Simulation summary

We ran r2SCAN on an N dangling bond (backed by two Si) with added H near the interface of Si$_3$N$_4$ on the polar faces of GaN (1.8 Å into the amorphous Si3N4 from interface 2, the N face, (000-1), of GaN against Si3N4) (remark: one site in one model; a lower structure may be missing; a form with H as a separate proton is probably lower; not checked against measurements) and found that its binding energy with respect to atomic H (positive = exothermic binding), q = 0 → 0 is 4.66 eV and its binding energy with respect to free atomic hydrogen (positive if favorable) for a Fermi level at the GaN valence band edge is 4.66 eV. We ran HISS on defect complex of an oxygen vacancy and an added hydrogen atom near the a-HfO$_2$/a-SiO$_2$ heterointerface (2.0 Å into the amorphous HfO2 from interface 1) (remark: one site in one model; a nearby site is lower; a lower state of another sort isn't counted; not checked against measurements) and found that its binding energy with respect to atomic H (positive = exothermic binding), q = +1 → +1 is 3.89 eV. When carbon on the oxygen site with added hydrogen near the interface of a-HfO$_2$ on a-InGaZnO$_4$ (3.7 Å into the amorphous InGaZnO4 from interface 2) is calculated with HISS (remark: one site in one model; includes a wider rearrangement of the stack; an unsure charge correction; not checked against measurements), the binding energy with respect to atomic H (positive = exothermic binding), q = +4 → +4 is -0.86 eV. We ran r2SCAN on a Ga dangling bond with three N back-bonds plus an added H atom near the interface between Si$_3$N$_4$ and the polar faces of Al$_{0.25}$Ga$_{0.75}$N (0.6 Å into the Al0.25Ga0.75N from interface 1, the metal face, (0001), of Al0.25Ga0.75N against Si3N4) (remark: one site in one model; a lower structure may be missing; a form with H as a separate proton is probably lower; not checked against measurements) and found that its binding energy with respect to atomic H (positive = exothermic binding), q = 0 → 0 is 3.54 eV and its binding energy with respect to free atomic hydrogen (positive if favorable) for a Fermi level at the Al$_{0.25}$Ga$_{0.75}$N valence band edge is 1.35 eV.